Crystal  Symmetry  Case  Functional  Remark  Result
the fourth transition state in the aqueous cleavage of the Si-N bond of Si(NH2)2(OH)-N(SiH3)2 (a cluster model of silicon nitride) by HF with H3O⁺  -  3 further explicit waters, etchant at 1 mol/L, its parts already together, associative path; at this point: H transfer  ωB97M-V/SMD//B3LYP-D4  -  Wiberg index of the scissile Si–N bond to the leaving group 0.62; IAO charge on the central Si atom 1.79 e; IAO atomic charge on the departing N atom -1.32 e
gaseous Fe(OH)(Me-amd)  -  name: (N,N'-dimethylacetamidinato)(hydroxo)iron  ωB97M-V//ωB97X-D3(BJ)  -  weight of Fe-centered 4s orbitals in the rearranged anion's excess-electron orbital 46 %; weight of Fe-centered 3d orbitals in the rearranged anion's excess-electron orbital 42 %; excess-electron orbital weight outside the occupied shells of the isolated atoms (rearranged anion) 8 %; rms radius of the added electron's orbital after rearrangement of the anion 1.9 Å
a free-standing (112) film of 8 cation layers cut from tetragonal (P42/nmc) HfO2  -  indexed on a 3.6 × 3.6 × 5.2 Å cell, with 1 HCl taken up on each face per 36 Å² cell  r2SCAN+rVV10  not checked against measurements; it may have no barrier to the lower form; sensitive to the arrangement of H; only metastable  magnitude of the vacuum-level offset between the two faces 0.01 eV; ionisation potential shift relative to the clean slab (measured from the bulk valence band maximum, averaged over the two faces) 2.60 eV
low-density a-InGaZnO$_4$ (ρ = 5.53 g/cm³)  -  O atom (bonded to 1 In, 1 Ga and 2 Zn at 1.84 to 2.23 Å), defect-free, quenched sample 4  r2SCAN with semicore states  such values missed their lab check; a learned potential made the glass  C_Q(¹⁷O) -3.13 MHz
tungsten silicide (WSi$_2$)  #139  C11b structure, in compression along [001], other stresses relaxed  DFT (r2SCAN)  past the first instability in r2SCAN  ε$_{trans}$ along [100] at ε$_{axial}$ = −30% 10.9 %
anatase titanium(IV) oxide  -  substitutional Rh on the Ti site ($\mathrm{Rh_{Ti}}$)  DFT (r2SCAN)  the spin is unsure  Rh local moment for q = +2 (PAW sphere) 1.40 μB; Rh local moment for q = +1 (PAW sphere) 1.09 μB; Rh local moment for q = 0 (PAW sphere) 0.64 μB
amorphous MoO3 with 4.1 OH per nm² (a model of molybdenum's native oxide)  -  reaction Ru(dmpd)2 → C14H21Ru* + H* (by C-H scission; Ru(dmpd)2 = bis(2,4-dimethylpentadienyl)ruthenium), 1.46 nm² cell  HSE06-D3(BJ)//r2SCAN+rVV10  r2SCAN+rVV10 missed its lab check on barriers; from a constrained structure, not a true saddle; its electronic state is in doubt; one patch of a glass that a learned potential made  apparent barrier (transition state vs. separated reactants) 0.33 eV
Si(100)-(2×1), with one Br on each dimer atom  -  surface Br atom (bonded to Si; level with the surface's top heavy atom; one of 8 alike)  PBEsol ΔSCF on r2SCAN+rVV10 geometries  its lab check passed, but had no case like this  Br 3d5/2 core ionization energy (vacuum-level reference, calibrated using one measured peak) 74.36 eV
gas-phase reaction ZrI3 → ZrI2 + I  -  -  CCSD(T)//PBE0-D3(BJ)  not checked against measurements; a ground state's spin is unsure  enthalpy of reaction at 298 K 363.6 kJ mol⁻¹
gaseous AlMe2(OiPr)⁺  -  doublet, cation of: isopropoxodimethylaluminium (DMAI)  ωB97X-D3(BJ)  -  zero-point vibrational energy 4.594 eV
IrCl(CO)$_3$* dissociation to Ir(CO)$_3$* + Cl* at the (111) surface of iridium  -  -  r2SCAN+rVV10//rev-vdW-DF2  this method puts whole depositions too far uphill  reaction energy E$_{rxn}$, non-interacting separate adsorbates -0.14 eV
t-HfO$_2$ (space group P42/nmc) with 6.25% Y on cation sites, 1.56% compensating V_O and 3.12% uncompensated V_O, each per O site  -  stress-free, one quasi-random Hf30Y2O61 cell  HSE06 on r2SCAN+rVV10 geometries  not checked against measurements  theoretical E$_{gap}$ (counting any defect levels) 1.99 eV
gaseous CoCl3  -  -  PBE0-D3(BJ)  -  energy of the broken-symmetry triplet relative to the quintet 80.9 kJ/mol
adatom of H on free-standing monolayer WS2 (2H) under 2% biaxial tension  -  -  dielectric-dependent range-separated hybrid r2SCAN  the same atoms are lower as another defect; such values missed their lab check  charge-state transition level (+/0) referenced to the VBM 1.40 eV; charge-state transition level (+/0) under the CBM 1.02 eV; (+1/0) charge transition level relative to the vacuum level -4.92 eV
gas-phase insertion reaction of SiF$_2$ with MoO$_2$Cl$_2$ giving MoO$_2$(SiClF$_2$)Cl  -  -  PW6B95-D3(BJ)//ωB97X-D3(BJ)  the same calculation in ωB97M-V missed its lab check on activation energies; a lower saddle may exist  ΔH‡(298 K) relative to separated reactants on the singlet surface -2.1 kJ mol⁻¹
In(acac)3 adsorbed on hydroxylated β-Ga2O3(010), with 5.8 terminal OH and 5.8 bridging OH per nm²  -  coverage 0.49 per nm², intact  r2SCAN+rVV10  not checked against measurements; partly dissociated, with a bond stretched by over 18%  adsorption energy, defined as E(adsorbate/surface) − E(surface) − E(free adsorbate) -1.81 eV